{"formula": "triclinic ordered Sn0.4375Si0.0625Ge0.5", "sg": "No. 1", "case": "F_i[0] defect, relative to the pure elements, supercell of 32 atoms", "xc": "AM05", "remark": "doubtful: it includes the strain energy of another functional's geometry", "energy of formation [eV]": -2.52}
{"formula": "tetragonal ScCo2BSi(100) surface", "sg": "No. 107", "case": "7.2 Å thick", "xc": "DFT (r2SCAN)", "density of states N(E) averaged over approximately E_F ± 0.2 eV [states/eV per atom]": 0.601}